Simulation summary

Q: What does PBEsol+U give for rock salt SmTe (Fm-3m) (4f electrons treated as valence)?
A: The cell volume per atom is 34.5 A^3/atom.